Within rev-vdW-DF2, the elementary step MoI₄* + * → MoI₃* + I* on Mo₅Si₃(110) with Si termination (remark: this method puts whole depositions too far uphill) is found to have a reaction energy with each species adsorbed separately of -2.36 eV.
Within HSE06 ΔSCF on r2SCAN+rVV10 geometries, a surface Hf atom (bonded to 4 O, 2 F and H, and to B of the adsorbate; 1.0 Å below the adsorbate-free surface's top heavy atom) beside reacted B2H6 (rearranged) on fluorine-terminated m-HfO₂(001) with a bridging F density of 7.6 nm⁻² (areal coverage of 0.95 per square nanometer) (remark: its lab check passed, but had no case like this; one of several forms of this termination; the surface is metastable, as it has a lower form; its calibration, in a metal, may not carry over; other products may be lower; less sure for a transition metal in a compound) is found to have a Hf 4f7/2 core ionization energy (relative to the vacuum level of the surface with no adsorbate, calibrated using one experimental peak) of 23.13 eV.
Within r2SCAN+rVV10 on rev-vdW-DF2 geometries, an ordered monolayer of the amine C10H6F17N (R-NH2 → RNH2*, R = 1H,1H,2H,2H-perfluorodecyl) on bare WC(0001), ending in W (remark: not checked against measurements; a small difference, which magnifies errors) is found to have an incremental reaction energy per added molecule (2.28 → 2.73 nm⁻², negative if exothermic) of -2.1 eV and an incremental reaction energy per added molecule (2.73 → 3.42 nm⁻², negative if exothermic) of -2.2 eV.
Ir on Ga's site in zinc-blende GaAs (F-43m) (charge 0, spin 1, about Cs symmetry, nucleus: Ga with 4 As at 2.45 to 2.49 Å, 3.99 Å from the atom with the most spin, mean of 2 alike) was studied in HSE06 (remark: the ground state is unsure; the isotropic part lacks core polarization), where its principal value of A(⁶⁹Ga) closest to zero equals 34.5 MHz, its intermediate-magnitude principal value of the ⁶⁹Ga hyperfine tensor equals 34.6 MHz and its ⁶⁹Ga A-tensor eigenvalue of largest magnitude equals 40.8 MHz.
Within r2SCAN+rVV10, the band of the rock of CH3 bonded to N (the higher in wavenumber of 2 such; 3 modes per cell) at the reacting site after the step O-H* + Hf(NMe2)4 → O-Hf(NMe2)3* + HNMe2 on 4H-SiC(0001) slab with one OH adsorbed on every first-layer Si atom (lateral cell size 1.0 nm²) (remark: not checked against measurements; an idealized termination; the product may have lower forms) is found to have an infrared intensity I⊥ (per cell, field perpendicular to the surface plane) of 23 km/mol.
centrosymmetric orthorhombic (Pbcn) HfO₂ with Y dopants on 9.38% and V dopants on 9.38% of the metal sites (no applied stress, one SQS realization with cell contents Hf₂₆Y₃V₃O₆₄) was studied in r2SCAN+rVV10 (remark: not checked against measurements), where its energy relative to the polar o-phase (Pca2_1) equals 35.2 meV per formula unit.
Within r2SCAN + Kubo-Greenwood on PBEsol geometries, structurally amorphous Ni₅₄Al₃₆N₁₀ (quenched from the melt, spins initialised parallel, no thermal vibrations, 1/ρ = 1/ρ↑ + 1/ρ↓) (remark: the same calculation in PBEsol missed its lab check on glasses; spin mixing could raise it; this functional tends to overestimate metals' moments; a learned potential made the glass) is found to have a residual electrical resistivity of 152 uOhm cm.
the reaction Ru(cymene)(tmm)* → Ru(tmm)* + cymene* on Ru(0001) precovered with 7.5 O per nm² (1.59 nm² cell, cymene: p-cymene, tmm: trimethylenemethane) was studied in optB88-vdW//rev-vdW-DF2 (remark: the same calculation in rev-vdW-DF2 missed its lab check on clean surfaces' barriers; the path may rise further; any barrier to entering the layer is left out; only an estimate, as no saddle converged), where its transition-state energy relative to the gas-phase reactant equals -0.10 eV.
Within HSE06, an O atom (bonded to 2 Hf at 1.94 to 1.97 Å with an angle of 136°; 2.4 Å from the defect's centre; 7.0 Å into the amorphous HfO2 from the interface) at an O vacancy (charge 0; 5.3 Å into the amorphous HfO2 from the interface) in a stack of HfO₂/Si(001) (remark: one small model of the interface) is found to have an IAO partial charge on O in the ground state of -0.72 e.
Within LAK on r2SCAN geometries, an O atom (bonded to 2 In and 1 Zn; 2.70 Å from the defect) at an O vacancy holding two H (charge 0; as two H on metals; the missing O was bonded to 3 In and 1 Zn; nearest metals In at 2.1 Å, In at 2.1 Å, Zn at 2.3 Å, In at 2.5 Å and Zn at 2.9 Å) in amorphous In-Ga-Zn oxide (In:Ga:Zn = 3:1:1) (remark: such values missed their lab check; a learned potential made the glass) is found to have a C_Q (e²qQ/h) of ¹⁷O of 5.18 MHz.
Within r2SCAN+rVV10, the reaction Ge-Se + H2S → Ge-SH + H-Se of one molecule with one Ge-Se bond in GeSe₂ in non-crystalline form (product state, one 2.38 Å Ge–Se bond chosen for a low-energy product, attacked Ge bonded to 4 Se, leaving Se bonded to 2 Ge at 81° to the reacting bond) (remark: a learned potential made the glass) is found to have a net Bader charge of the germanium atom under attack of 1.07 e, a net atomic charge of the leaving Se from Bader analysis of -0.21 e, a QTAIM charge of the molecule's S atom of -0.35 e and a Bader charge q(H) of the transferred atom of -0.01 e.
the reactant complex of the gas-phase protolysis AlH(CH3)(OH) + H2O → AlH(OH)2 + CH4 (singlet) was studied in ωB97X-D3(BJ), where its Al–C distance (bond broken in the reaction) equals 1.95 Å, its Mayer bond index of the Al-C bond that the reaction cleaves equals 1.06, its H–O distance (bond broken in the reaction) equals 0.98 Å, its Mayer bond index of the H-O bond that the reaction cleaves equals 0.93, its Al–O distance (bond formed in the reaction) equals 2.02 Å and its Al–O Mayer BO (bond made in the reaction) equals 0.46.